Computed values

pyridine on clean Pd(111), 0.95 intact molecules per nm² / rev-vdW-DF2 / shortest N(adsorbate)-Pd(surface) bond length 2.15 Å